Computed values

Formula & Symmetry & Case & Method & Remark & Result \\
\hline
rhombohedral Sr2CuO2Br & R-3m & oxygen on the bromine site (O_Br), under the most favorable growth conditions for the defect & r²SCAN with HSE06 band edges & further charges may be stable & defect formation energy of the 0 charge state for EF at the valence band edge 2.54 eV; defect formation energy of the -1 charge state for EF at the valence band edge 3.72 eV \\
T′-La2PdO4 & I4/mmm & (001) surface, ending in half a plane of PdO2 over La & r²SCAN & - & WF 5.11 eV \\